First-principles data

[LDA] ordered Sn0.5Ge0.5Te2 in P-42c (remark: doubtful: it includes the strain energy of another functional's geometry): formation energy = 0.04 eV per atom